Computed values

According to r²SCAN+rVV10, Cu2CsBr2Cl (space group Cmcm, orthorhombic) has a V_zz at the Cs nucleus of 4.34 ×10²¹ V/m², a η_Q(Cs) of 0.01, a magnitude of the Cs quadrupole coupling constant of 0.360 MHz, a frequency of the uppermost Cs NQR line of 0.077 MHz, a V_zz at the Cu nucleus of -2.00 ×10²¹ V/m² and a η_Q(Cu) of 0.47.

According to r2SCAN, Chevrel-phase Mo6NdSe8 has a V_zz at the Mo nucleus of -3.36 ×10²¹ V/m², a η_Q(Mo) of 0.64, a magnitude of the Mo quadrupole coupling constant of 1.79 MHz and a frequency of the uppermost Mo NQR line of 0.502 MHz.

According to r2SCAN, ZnNiCa4 (space group C2/c, monoclinic) has a V_zz at the Ni nucleus of -0.90 ×10²¹ V/m², a η_Q(Ni) of 0.85, a magnitude of the Ni quadrupole coupling constant of 3.52 MHz, a frequency of the uppermost Ni NQR line of 1.96 MHz, a V_zz at the Zn nucleus of -1.04 ×10²¹ V/m² and a η_Q(Zn) of 0.75.

According to r2SCAN, Au3LaCa2 (space group Cmmm, orthorhombic) has a V_zz at the Ca nucleus of -0.20 ×10²¹ V/m², a η_Q(Ca) of 0.47, a magnitude of the Ca quadrupole coupling constant of 0.201 MHz, a frequency of the uppermost Ca NQR line of 0.042 MHz, a V_zz at the La nucleus of 3.79 ×10²¹ V/m² and a η_Q(La) of 0.02.

At the r²SCAN+U level, Np3LiCs4O12 (space group I4/mmm, tetragonal) shows a V_zz at the Cs nucleus of 6.16 ×10²¹ V/m², a η_Q(Cs) of 0.16, a magnitude of the Cs quadrupole coupling constant of 0.511 MHz, a frequency of the uppermost Cs NQR line of 0.109 MHz and a V_zz at the Li nucleus of 0.00 ×10²¹ V/m².

According to r2SCAN, Bi2Ti3HfAs2 (space group P3m1, trigonal) has a V_zz at the Hf nucleus of -3.16 ×10²¹ V/m², a η_Q(Hf) of 0.00, a magnitude of the Hf quadrupole coupling constant of 258 MHz and a frequency of the uppermost Hf NQR line of 55.3 MHz.

According to r²SCAN+rVV10, C18H14N4OS (space group P21, monoclinic) has a V_zz at the O nucleus of -14.5 ×10²¹ V/m², a η_Q(O) of 0.26, a magnitude of the O quadrupole coupling constant of 8.98 MHz, a frequency of the uppermost O NQR line of 2.66 MHz, a V_zz at the S nucleus of 16.6 ×10²¹ V/m² and a η_Q(S) of 0.96.

According to r²SCAN+U, Mn2Cu5O10 (space group P-1, triclinic) has a V_zz at the Mn nucleus of 1.95 ×10²¹ V/m², a η_Q(Mn) of 0.03, a magnitude of the Mn quadrupole coupling constant of 15.6 MHz and a frequency of the uppermost Mn NQR line of 4.67 MHz.

At the r2SCAN level, Ca2RhO4 (space group I41/acd) shows a V_zz at the Ca nucleus of -4.82 ×10²¹ V/m², a η_Q(Ca) of 0.68, a magnitude of the Ca quadrupole coupling constant of 4.76 MHz, a frequency of the uppermost Ca NQR line of 0.969 MHz, a V_zz at the Rh nucleus of 6.87 ×10²¹ V/m² and a η_Q(Rh) of 0.00.

At the r2SCAN level, ZnAgTi (space group P4/nmm, tetragonal) shows a V_zz at the Ti nucleus of -1.02 ×10²¹ V/m², a η_Q(Ti) of 0.00, a magnitude of the Ti quadrupole coupling constant of 6.09 MHz, a frequency of the uppermost Ti NQR line of 1.31 MHz, a V_zz at the Ag nucleus of 1.85 ×10²¹ V/m² and a η_Q(Ag) of 0.00.

According to r²SCAN+rVV10, HgH2SCl2 (space group Cmc21, orthorhombic) has a V_zz at the H nucleus of 1.70 ×10²¹ V/m², a η_Q(H) of 0.05, a magnitude of the H quadrupole coupling constant of 0.117 MHz, a frequency of the uppermost H NQR line of 0.089 MHz, a V_zz at the S nucleus of -10.2 ×10²¹ V/m² and a η_Q(S) of 0.87.

At the r2SCAN level, ordered RhSn0.75Si0.25 (space group Pm, monoclinic) shows a V_zz at the Si nucleus of 2.30 ×10²¹ V/m² and a η_Q(Si) of 0.60.

At the r2SCAN level, AlAu3Y4 (space group Pmm2, orthorhombic) shows a V_zz at the Al nucleus of 2.08 ×10²¹ V/m², a η_Q(Al) of 0.12, a magnitude of the Al quadrupole coupling constant of 7.37 MHz and a frequency of the uppermost Al NQR line of 2.20 MHz.

According to r2SCAN, InPdBa (space group Pbcm, orthorhombic) has a V_zz at the Ba nucleus of -9.37 ×10²¹ V/m², a η_Q(Ba) of 0.04, a magnitude of the Ba quadrupole coupling constant of 53.4 MHz, a frequency of the uppermost Ba NQR line of 26.7 MHz, a V_zz at the Pd nucleus of 9.97 ×10²¹ V/m² and a η_Q(Pd) of 0.05.

At the r²SCAN+U+rVV10 level, FeCaTlCl5 (space group C2/c, monoclinic) shows a V_zz at the Tl nucleus of 12.9 ×10²¹ V/m², a η_Q(Tl) of 0.24, a V_zz at the Ca nucleus of -2.67 ×10²¹ V/m², a η_Q(Ca) of 0.18, a magnitude of the Ca quadrupole coupling constant of 2.63 MHz and a frequency of the uppermost Ca NQR line of 0.563 MHz.

At the r²SCAN+rVV10 level, CdCl2-type CdBr2 shows a V_zz at the Cd nucleus of 0.78 ×10²¹ V/m², a η_Q(Cd) of 0.00, a V_zz at the Br nucleus of -4.19 ×10²¹ V/m², a η_Q(Br) of 0.00, a magnitude of the Br quadrupole coupling constant of 31.2 MHz and a frequency of the uppermost Br NQR line of 15.6 MHz.